the gas-phase oxidative addition Ru(CH2CHCH2)2 + NH3 → RuH(CH2CHCH2)2(NH2) by transition-state theory with Eckart tunneling on ωB97M-V//ωB97X-D3(BJ) (remark: this method missed its lab check on rates; may be far slower at low pressure) -> log10 P_rxn (per collision, T = 100 °C, high-pressure limit) -8.1, log10 P_rxn (per collision, T = 200 °C, high-pressure limit) -7.5, log10 P_rxn (per collision, T = 300 °C, high-pressure limit) -7.0, log10 P_rxn (per collision, T = 400 °C, high-pressure limit) -6.6
gas-phase abstraction Ru(acac)3 + OH → Ru(CH3C(O)CHC(CH2)O)(acac)2 + H2O, acac: acetylacetonate by transition-state theory with Eckart tunneling on ωB97M-V//ωB97X-D3(BJ) (remark: not checked against measurements; overstated, as the saddle lies below the reactants) -> log10 P_rxn (per collision, T = 100 °C, high-pressure limit) -3.5, log10 P_rxn (per collision, T = 200 °C, high-pressure limit) -3.7, log10 P_rxn (per collision, T = 300 °C, high-pressure limit) -3.8, log10 P_rxn (per collision, T = 400 °C, high-pressure limit) -3.9
gas-phase oxidative addition of CH4 to IrCl3 to form IrH(CH3)Cl3 by transition-state theory with Eckart tunneling on ωB97M-V//ωB97X-D3(BJ) (remark: this method missed its lab check on rates; part of the path wasn't followed, so the barrier may be higher; needs a change of spin, so may be far slower; may be far slower at low pressure; strong spin-orbit coupling is left out) -> log10 of the per-collision reaction efficiency for the triplet channel at 100 °C in the high-pressure limit -8.9, log10 of the per-collision reaction efficiency for the triplet channel at 200 °C in the high-pressure limit -7.8, log10 of the per-collision reaction efficiency for the triplet channel at 300 °C in the high-pressure limit -7.1, log10 of the per-collision reaction efficiency for the triplet channel at 400 °C in the high-pressure limit -6.5
gas-phase ligand exchange VOCl3 + CH3CH(CH3)OH → VO(CH3CH(CH3)O)Cl2 + HCl by transition-state theory with Eckart tunneling on ωB97M-V//ωB97X-D3(BJ) (remark: this method missed its lab check on rates) -> log10 P_rxn (per collision, T = 100 °C, high-pressure limit) -10.0, log10 P_rxn (per collision, T = 200 °C, high-pressure limit) -9.2, log10 P_rxn (per collision, T = 300 °C, high-pressure limit) -8.7, log10 P_rxn (per collision, T = 400 °C, high-pressure limit) -8.3
gas-phase oxygen transfer Pt(acac)2 + N2O → PtO(acac)2 + N2, acac: acetylacetonate by transition-state theory with Eckart tunneling on ωB97M-V//ωB97X-D3(BJ) (remark: this method missed its lab check on rates; a far lower saddle may exist) -> log10 P_rxn (per collision, T = 100 °C, high-pressure limit) -29.7, log10 P_rxn (per collision, T = 200 °C, high-pressure limit) -24.1, log10 P_rxn (per collision, T = 300 °C, high-pressure limit) -20.4, log10 P_rxn (per collision, T = 400 °C, high-pressure limit) -17.8
protonolysis reaction SnCl3I(g) + HI(g) → SnCl2I2(g) + HCl(g) by transition-state theory with Eckart tunneling on ωB97M-V//ωB97X-D3(BJ) (remark: this method missed its lab check on rates) -> log10 P_rxn (per collision, T = 100 °C, high-pressure limit) -15.2, log10 P_rxn (per collision, T = 200 °C, high-pressure limit) -12.8, log10 P_rxn (per collision, T = 300 °C, high-pressure limit) -11.2, log10 P_rxn (per collision, T = 400 °C, high-pressure limit) -10.0
Al(CH3CH(CH3)O)(CH3O)(CH3)(g) + CH3OH(g) → Al(CH3CH(CH3)O)(CH3O)2(g) + CH4(g) by transition-state theory with Eckart tunneling on ωB97M-V//ωB97X-D3(BJ) (remark: this method missed its lab check on rates; overstated, as the saddle lies below the reactants) -> log10 P_rxn (per collision, T = 100 °C, high-pressure limit) -4.3, log10 P_rxn (per collision, T = 200 °C, high-pressure limit) -4.6, log10 P_rxn (per collision, T = 300 °C, high-pressure limit) -4.8, log10 P_rxn (per collision, T = 400 °C, high-pressure limit) -4.9
protonolysis reaction Ti(OH)2F2(g) + H2O(g) → Ti(OH)3F(g) + HF(g) by transition-state theory with Eckart tunneling on ωB97M-V//ωB97X-D3(BJ) (remark: this method missed its lab check on rates) -> log10 P_rxn (per collision, T = 100 °C, high-pressure limit) -10.2, log10 P_rxn (per collision, T = 200 °C, high-pressure limit) -9.2, log10 P_rxn (per collision, T = 300 °C, high-pressure limit) -8.5, log10 P_rxn (per collision, T = 400 °C, high-pressure limit) -8.0
protonolysis reaction NbClF4(g) + HCl(g) → NbCl2F3(g) + HF(g) by transition-state theory with Eckart tunneling on ωB97M-V//ωB97X-D3(BJ) (remark: this method missed its lab check on rates) -> log10 P_rxn (per collision, T = 100 °C, high-pressure limit) -8.5, log10 P_rxn (per collision, T = 200 °C, high-pressure limit) -7.6, log10 P_rxn (per collision, T = 300 °C, high-pressure limit) -7.0, log10 P_rxn (per collision, T = 400 °C, high-pressure limit) -6.5
gas-phase protolysis SiH3N(CH3)2 + CH3CH(CH3)OH → SiH2(N(CH3)2)(OCH(CH3)2) + H2 by transition-state theory with Eckart tunneling on ωB97M-V//ωB97X-D3(BJ) (remark: this method missed its lab check on rates) -> log10 P_rxn (per collision, T = 100 °C, high-pressure limit) -21.4, log10 P_rxn (per collision, T = 200 °C, high-pressure limit) -18.4, log10 P_rxn (per collision, T = 300 °C, high-pressure limit) -16.5, log10 P_rxn (per collision, T = 400 °C, high-pressure limit) -15.0